DFT results

PBEsol on HSE06 geometries run on alpha-GaN, Au atom occupying a Ga lattice site (AuGa), charge 0, spin 1, about Cs symmetry, nucleus: Au with 4 N at 2.12 to 2.20 Å, part of the defect and with the most spin (remark: transition-metal guests' couplings missed their lab check; the ground state is unsure; the orbital term is left out, and may be large) finished: ¹⁹⁷Au Fermi contact term a_iso = -37.2 MHz, ¹⁹⁷Au anisotropic hyperfine coupling b (A∥ = a + 2b) = -5.13 MHz